Calculated properties

DFT-PBEsol gives CoNi3Si8 (space group P4/mmm) (strained +1.12% in shear between [110] and [001]) a density of states N(E) averaged over approximately EF ± 0.4 eV of 0.182 states/eV per atom, an E(ε) − E(0) of 0.541 meV/atom and a τ of 1.218 GPa.

DFT-PBE predicts that HfZr2TaN4 (space group P3m1) has a density of states N(E) averaged over approximately EF ± 0.4 eV of 0.323 states/eV per atom.

DFT-PBEsol predicts that CoCuAl2 (space group P3m1) has a density of states N(E) averaged over approximately EF ± 0.4 eV of 0.598 states/eV per atom, a spin polarization around the Fermi energy of -29.96 % and a maximum spin magnetic moment on a single atom of 1.692 Bohr magnetons.

DFT-PBEsol predicts that ordered Ta0.375Nb0.625N (space group Pm) (P = 4 GPa) has a density of states N(E) averaged over approximately EF ± 0.4 eV of 0.196 states/eV per atom.

DFT-PBE gives spinel NiCo2S4 (-3.6% biaxial strain parallel to (110)) a density of states N(E) averaged over approximately EF ± 0.4 eV of 0.498 states/eV per atom.

rSCAN predicts that ordered Zr0.25Ti0.75Si (space group Cmc21) has a density of states N(E) averaged over approximately EF ± 0.4 eV of 0.358 states/eV per atom.

DFT (LDA) gives TaNbTiN3 (space group P-62c) a density of states N(E) averaged over approximately EF ± 0.4 eV of 0.256 states/eV per atom.

DFT-PBEsol predicts that KCoF3 (space group P4/mmm) (remark: doubtful) has a density of states N(E) averaged over approximately EF ± 0.4 eV of 0.656 states/eV per atom.

DFT-PBEsol gives RuMo3Si8 (space group Cmmm) (-2% uniaxial strain parallel to [010]) a density of states N(E) averaged over approximately EF ± 0.4 eV of 0.312 states/eV per atom, an E(ε) − E(0) of 6.960 meV/atom and a uniaxial tensile stress (negative in compression) of -7.416 GPa.

DFT (r2SCAN) gives CdCo2O3 (space group Cm) a density of states N(E) averaged over approximately EF ± 0.4 eV of 0.101 states/eV per atom, a spin polarization around the Fermi energy of -75.15 % and a maximum spin magnetic moment on a single atom of 2.646 Bohr magnetons.

DFT-PBE predicts that Ru6Ir (space group P-3m1) (at 3 GPa) has a density of states N(E) averaged over approximately EF ± 0.4 eV of 0.818 states/eV per atom.

revPBE predicts that TiV3O8 (space group P2/m) (-2.25% biaxial strain in the (001) plane, other dimensions held) has a density of states N(E) averaged over approximately EF ± 0.4 eV of 0.398 states/eV per atom, a spin polarization around the Fermi energy of 86.20 % and a maximum spin magnetic moment on a single atom of 1.099 Bohr magnetons.

DFT-PBE predicts that RbZrFeAs2 (space group I-4m2) (spin-unpolarized) has a density of states N(E) averaged over approximately EF ± 0.4 eV of 0.925 states/eV per atom.

DFT (r2SCAN) predicts that WRe2SnTe8 (space group Pm) (at 4 GPa) has a density of states N(E) averaged over approximately EF ± 0.4 eV of 0.563 states/eV per atom.

DFT-PBE predicts that ScB2As3 (space group Cmc21) (P = 16 GPa) has a density of states N(E) averaged over approximately EF ± 0.4 eV of 0.283 states/eV per atom.

TPSS gives KCoNiIn9 (space group P-6m2) (under biaxial strain of +2.4% in the (10-10) plane, other dimensions fixed) (remark: doubtful: the k-mesh, or the interpolation on it, may be too coarse) a density of states N(E) averaged over approximately EF ± 0.4 eV of 0.356 states/eV per atom.

DFT-PBEsol gives ordered Sn1.5Si3.5C (space group P3m1) (P = 6 GPa) a density of states N(E) averaged over approximately EF ± 0.4 eV of 0.244 states/eV per atom.

DFT-PBEsol gives TiTaCo2Al8 (space group Imm2) (+3% biaxial strain parallel to (001)) a density of states N(E) averaged over approximately EF ± 0.4 eV of 0.719 states/eV per atom, a spin polarization around the Fermi energy of 0.51 %, a maximum spin magnetic moment on a single atom of 0.108 Bohr magnetons, an E(ε) − E(0) of 17.18 meV/atom and a mean in-plane stress σ∥ (positive = tensile) of 6.102 GPa.

optB88-vdW gives Pt3NiSi8 (space group Cmmm) (P = 5 GPa) a density of states N(E) averaged over approximately EF ± 0.4 eV of 0.302 states/eV per atom.

AM05 gives Li2MnV3O8 (space group R-3m) (P = 2 GPa) a density of states N(E) averaged over approximately EF ± 0.4 eV of 0.583 states/eV per atom, a spin polarization around the Fermi energy of 51.29 % and a maximum spin magnetic moment on a single atom of 2.988 Bohr magnetons.

WC predicts that NbTe (space group P63/mmc) has a density of states N(E) averaged over approximately EF ± 0.4 eV of 0.703 states/eV per atom.

WC gives Ti6AlSiC4 (space group P-6m2) a density of states N(E) averaged over approximately EF ± 0.4 eV of 0.317 states/eV per atom.

DFT-PBEsol gives ZrNbSi4 (space group P2/c) a density of states N(E) averaged over approximately EF ± 0.4 eV of 0.275 states/eV per atom.

DFT (r2SCAN) predicts that VSiC2 (space group P3m1) has a density of states N(E) averaged over approximately EF ± 0.4 eV of 0.307 states/eV per atom.

DFT-PBEsol predicts that Co3Pd (space group Imm2) (moments aligned ferromagnetically) has a density of states N(E) averaged over approximately EF ± 0.4 eV of 1.003 states/eV per atom, a spin polarization around the Fermi energy of -70.33 % and a maximum spin magnetic moment on a single atom of 1.882 Bohr magnetons.

DFT (LDA) predicts that ScTi6Sn6 (space group P6/mmm) has a density of states N(E) averaged over approximately EF ± 0.4 eV of 0.999 states/eV per atom.

DFT (r2SCAN) predicts that Mn3PtO (space group P-4m2) (constrained to the Mn3PtN lattice) has a density of states N(E) averaged over approximately EF ± 0.4 eV of 0.465 states/eV per atom and a maximum spin magnetic moment on a single atom of 3.855 Bohr magnetons.

revPBE gives TaNbW2O8 (space group Pm) (+3% uniaxial strain along [001]) a density of states N(E) averaged over approximately EF ± 0.4 eV of 0.386 states/eV per atom.

DFT (r2SCAN) gives Si2C (space group P3m1) (P = 4 GPa) a density of states N(E) averaged over approximately EF ± 0.4 eV of 0.140 states/eV per atom.

PBE+D3(BJ) predicts that WMo2VS8 (space group P3m1) has a density of states N(E) averaged over approximately EF ± 0.4 eV of 0.160 states/eV per atom, a spin polarization around the Fermi energy of -20.79 % and a maximum spin magnetic moment on a single atom of 0.698 Bohr magnetons.

LAK gives Sb4Al2N3As3 (space group P3m1) a density of states N(E) averaged over approximately EF ± 0.4 eV of 0.341 states/eV per atom.

DFT-PBE gives Ti3Al3C5 (space group P63/mmc) a density of states N(E) averaged over approximately EF ± 0.4 eV of 0.135 states/eV per atom.